Calculated properties

wurtzite AlN (P63mc), Ge on Al's site next to S on N's site, in its lowest form at each charge by DD-r2SCAN (remark: not checked against measurements) → lowest principal value of the elastic dipole (positive if it expands the crystal) (charge -1, Fermi level at the valence band top) 28.4 eV, middle principal value of the elastic dipole (positive if it expands the crystal) (charge -1, Fermi level at the valence band top) 28.6 eV, highest principal value of the elastic dipole (positive if it expands the crystal) (charge -1, Fermi level at the valence band top) 33.6 eV
zinc-blende gallium arsenide, palladium atom occupying a gallium lattice site, most favourable atomic arrangement for each defect charge by HSE06 (remark: the spin is unsure) → lowest principal value of the elastic dipole (positive if it expands the crystal) (charge -1, Fermi level at the valence band top) -3.0 eV, middle principal value of the elastic dipole (positive if it expands the crystal) (charge -1, Fermi level at the valence band top) -2.1 eV, highest principal value of the elastic dipole (positive if it expands the crystal) (charge -1, Fermi level at the valence band top) 5.0 eV
wurtzite ZnO (P63mc), N on O's site next to Sn on Zn's site, in its lowest form at each charge by HSE06 (remark: not checked against measurements) → lowest principal value of the elastic dipole (positive if it expands the crystal) (charge +1, Fermi level at the valence band top) 7.2 eV, middle principal value of the elastic dipole (positive if it expands the crystal) (charge +1, Fermi level at the valence band top) 8.8 eV, highest principal value of the elastic dipole (positive if it expands the crystal) (charge +1, Fermi level at the valence band top) 9.1 eV
cubic Y2O3 (Ia-3), Ca on Y's site next to F on O's site, in its lowest form at each charge by HSEsol (remark: the supercell may bias an open shell's anisotropy; not checked against measurements) → lowest principal value of the elastic dipole (positive if it expands the crystal) (charge -1, Fermi level at the valence band top) 3.2 eV, middle principal value of the elastic dipole (positive if it expands the crystal) (charge -1, Fermi level at the valence band top) 5.1 eV, highest principal value of the elastic dipole (positive if it expands the crystal) (charge -1, Fermi level at the valence band top) 5.8 eV
carbon (C) (Fd-3m), complex of magnesium on a lattice site and tin on a lattice site, most favourable atomic arrangement for each defect charge by DD-r2SCAN → lowest principal value of the elastic dipole (positive if it expands the crystal) (charge 0) 32.9 eV, middle principal value of the elastic dipole (positive if it expands the crystal) (charge 0) 82.4 eV, highest principal value of the elastic dipole (positive if it expands the crystal) (charge 0) 82.4 eV
hexagonal germania, interstitial arsenic, in the lowest-lying minimum on its diffusion path by r²SCAN (remark: a rival form or path lies close; not checked against measurements) → lowest principal value of the elastic dipole (positive if it expands the crystal) (charge -1, Fermi level at the valence band top) 5.5 eV, middle principal value of the elastic dipole (positive if it expands the crystal) (charge -1, Fermi level at the valence band top) 7.9 eV, highest principal value of the elastic dipole (positive if it expands the crystal) (charge -1, Fermi level at the valence band top) 14.1 eV
zinc-blende indium phosphide (F-43m), complex of a carbon atom occupying a phosphorus lattice site and a selenium atom occupying a phosphorus lattice site, most favourable atomic arrangement for each defect charge by DD-r2SCAN → lowest principal value of the elastic dipole (positive if it expands the crystal) (charge 0) -6.9 eV, middle principal value of the elastic dipole (positive if it expands the crystal) (charge 0) -6.8 eV, highest principal value of the elastic dipole (positive if it expands the crystal) (charge 0) -5.9 eV
o-hafnia (Pca2_1), complex of an aluminum atom occupying a hafnium lattice site and an yttrium atom occupying a hafnium lattice site, most favourable atomic arrangement for each defect charge by r²SCAN (remark: not checked against measurements) → lowest principal value of the elastic dipole (positive if it expands the crystal) (charge 0) 4.7 eV, middle principal value of the elastic dipole (positive if it expands the crystal) (charge 0) 11.5 eV, highest principal value of the elastic dipole (positive if it expands the crystal) (charge 0) 13.0 eV
monoclinic zirconium dioxide, complex of a magnesium atom occupying a zirconium lattice site and a scandium atom occupying a zirconium lattice site, most favourable atomic arrangement for each defect charge by r²SCAN (remark: not checked against measurements) → lowest principal value of the elastic dipole (positive if it expands the crystal) (charge -1, Fermi level at the valence band top) -7.8 eV, middle principal value of the elastic dipole (positive if it expands the crystal) (charge -1, Fermi level at the valence band top) -2.3 eV, highest principal value of the elastic dipole (positive if it expands the crystal) (charge -1, Fermi level at the valence band top) 5.5 eV
α-aluminum oxide, complex of a fluorine atom occupying an oxygen lattice site and a germanium atom occupying an aluminum lattice site, most favourable atomic arrangement for each defect charge by HSE06 (remark: not checked against measurements) → lowest principal value of the elastic dipole (positive if it expands the crystal) (charge 0) 13.8 eV, middle principal value of the elastic dipole (positive if it expands the crystal) (charge 0) 20.0 eV, highest principal value of the elastic dipole (positive if it expands the crystal) (charge 0) 22.9 eV
wurtzite gallium nitride (P6_3mc), niobium atom occupying a gallium lattice site, most favourable atomic arrangement for each defect charge by HSE06 (remark: not checked against measurements) → lowest principal value of the elastic dipole (positive if it expands the crystal) (charge +1, Fermi level at the valence band top) 2.9 eV, middle principal value of the elastic dipole (positive if it expands the crystal) (charge +1, Fermi level at the valence band top) 8.4 eV, highest principal value of the elastic dipole (positive if it expands the crystal) (charge +1, Fermi level at the valence band top) 10.8 eV
alpha-quartz SiO2 (P3221), Mg on Si's site next to interstitial Cu, in its lowest form at each charge by HSE06 (remark: not checked against measurements) → lowest principal value of the elastic dipole (positive if it expands the crystal) (charge -1, Fermi level at the valence band top) 2.6 eV, middle principal value of the elastic dipole (positive if it expands the crystal) (charge -1, Fermi level at the valence band top) 3.2 eV, highest principal value of the elastic dipole (positive if it expands the crystal) (charge -1, Fermi level at the valence band top) 11.9 eV
ordered Hf0.5Zr0.5O2 (Pc), complex of a carbon atom occupying an oxygen lattice site and an yttrium atom occupying a hafnium lattice site, chemically ordered alloy, most stable configuration at every charge state by HSE06 (remark: the pair may not be bound; the supercell may bias an open shell's anisotropy; not checked against measurements) → lowest principal value of the elastic dipole (positive if it expands the crystal) (charge -2, Fermi level at the valence band top) 12.6 eV, middle principal value of the elastic dipole (positive if it expands the crystal) (charge -2, Fermi level at the valence band top) 19.7 eV, highest principal value of the elastic dipole (positive if it expands the crystal) (charge -2, Fermi level at the valence band top) 23.3 eV
4H-silicon carbide, complex of an aluminum atom occupying a silicon lattice site and a magnesium atom occupying a silicon lattice site, most favourable atomic arrangement for each defect charge by HSE06 (remark: the pair may not be bound; not checked against measurements) → lowest principal value of the elastic dipole (positive if it expands the crystal) (charge -2, Fermi level at the valence band top) 12.5 eV, middle principal value of the elastic dipole (positive if it expands the crystal) (charge -2, Fermi level at the valence band top) 17.0 eV, highest principal value of the elastic dipole (positive if it expands the crystal) (charge -2, Fermi level at the valence band top) 21.1 eV
magnesium oxide (MgO) (Fm-3m), complex of a titanium atom occupying a magnesium lattice site and interstitial hydrogen, most favourable atomic arrangement for each defect charge by HSE06 (remark: not checked against measurements) → lowest principal value of the elastic dipole (positive if it expands the crystal) (charge +1, Fermi level at the valence band top) 2.6 eV, middle principal value of the elastic dipole (positive if it expands the crystal) (charge +1, Fermi level at the valence band top) 7.1 eV, highest principal value of the elastic dipole (positive if it expands the crystal) (charge +1, Fermi level at the valence band top) 7.1 eV
zinc-blende GaP (F-43m), interstitial Ni, in the lowest form on its migration path by r²SCAN (remark: not checked against measurements) → lowest principal value of the elastic dipole (positive if it expands the crystal) (charge 0) 2.5 eV, middle principal value of the elastic dipole (positive if it expands the crystal) (charge 0) 2.5 eV, highest principal value of the elastic dipole (positive if it expands the crystal) (charge 0) 4.9 eV
anatase TiO2 (I41/amd), interstitial Au, in the lowest form on its migration path by HSE06 (remark: not checked against measurements) → lowest principal value of the elastic dipole (positive if it expands the crystal) (charge +1, Fermi level at the valence band top) 13.0 eV, middle principal value of the elastic dipole (positive if it expands the crystal) (charge +1, Fermi level at the valence band top) 14.6 eV, highest principal value of the elastic dipole (positive if it expands the crystal) (charge +1, Fermi level at the valence band top) 15.7 eV
β-gallium(III) oxide, complex of a lithium atom occupying a gallium lattice site and a zirconium atom occupying a gallium lattice site, most favourable atomic arrangement for each defect charge by r²SCAN (remark: not checked against measurements) → lowest principal value of the elastic dipole (positive if it expands the crystal) (charge -1, Fermi level at the valence band top) 11.4 eV, middle principal value of the elastic dipole (positive if it expands the crystal) (charge -1, Fermi level at the valence band top) 12.1 eV, highest principal value of the elastic dipole (positive if it expands the crystal) (charge -1, Fermi level at the valence band top) 13.5 eV